First-principles data

When WMo2GeSi5 (space group Cmmm) is calculated with r2SCAN, the magnetization M is 0.00 Bohr magnetons per atom.
We ran r2SCAN on Mg3MnNi5 (space group P-3m1) (remark: the magnetic order is undecided) and found that its magnetization M is 0.00 Bohr magnetons per atom.
When Ca3MoO6 (space group P21/c) is calculated with r2SCAN, the magnetization M is 0.00 Bohr magnetons per atom.
When Hf5NiSb3 (space group P63/mcm) is calculated with r2SCAN, the magnetization M is 0.00 Bohr magnetons per atom.
When MgZnSiO4 (space group Pnma) is calculated with HSE06, the magnetization M is 0.00 Bohr magnetons per atom.
We ran r²SCAN+rVV10 on Zn2SnSiN4 (space group Pna21) and found that its magnetization M is 0.00 Bohr magnetons per atom.
We ran r²SCAN+rVV10 on Mg2CdN2 (space group R-3m) and found that its magnetization M is 0.00 Bohr magnetons per atom.
We ran r2SCAN on Ba2Cu3Si (space group P6/mmm) and found that its magnetization M is 0.00 Bohr magnetons per atom.
We ran r2SCAN on Mo4Ni6AlSi (space group R-3m) (remark: the magnetic order is undecided) and found that its magnetization M is 0.19 Bohr magnetons per atom.
When ThOs2P2 (space group P3221) is calculated with r²SCAN+rVV10, the magnetization M is 0.00 Bohr magnetons per atom.
We ran r2SCAN on Li3TeF (space group Pm-3m) and found that its magnetization M is 0.00 Bohr magnetons per atom.
When Pt7RhO15F (space group R3) is calculated with B3LYP, the magnetization M is 0.00 Bohr magnetons per atom.